Computed values

1. δ′-NbN [P63/mmc]: PBE average DOS within approximately ±0.2 eV of the Fermi level 0.197 states/eV per atom, ⟨vF⟩ 4.755 10⁵ m/s
2. FePtNi2 [P2/m]: PBEsol average DOS within approximately ±0.2 eV of the Fermi level 1.061 states/eV per atom, ⟨vF⟩ 2.807 10⁵ m/s, near-EF spin polarization -63.49 %, max. atomic spin moment ms 2.759 μ_B, directionally averaged bare plasma frequency 5.689 eV, product of resistivity and electron mean free path, averaged over directions 7.021 10⁻¹⁶ Ω m²
3. barium iron tantalate [P4/mmm], under 12 GPa: r2SCAN average DOS within approximately ±0.2 eV of the Fermi level 0.144 states/eV per atom, near-EF spin polarization -42.86 %, max. atomic spin moment ms 3.941 μ_B
4. SnSi2 [Imma], under 3 GPa: PBEsol average DOS within approximately ±0.2 eV of the Fermi level 0.156 states/eV per atom
5. CsCl-type TiOs: PBEsol average DOS within approximately ±0.2 eV of the Fermi level 0.197 states/eV per atom, ⟨vF⟩ 7.504 10⁵ m/s, G_VRH 142.8 GPa, VRH Young's modulus 364.2 GPa, elastic stiffness coefficient c11 500.1 GPa, elastic stiffness coefficient c12 155.5 GPa
6. Co3NiGeSi3 [R3], +2% biaxial strain in the (0001) plane: PBEsol average DOS within approximately ±0.2 eV of the Fermi level 0.394 states/eV per atom, average in-plane stress (tensile positive) 7.263 GPa
7. TaNbCN [Cm], under 3 GPa: PBE average DOS within approximately ±0.2 eV of the Fermi level 0.518 states/eV per atom, ⟨vF⟩ 3.384 10⁵ m/s
8. In2S [Pn-3m]: PBEsol average DOS within approximately ±0.2 eV of the Fermi level 1.292 states/eV per atom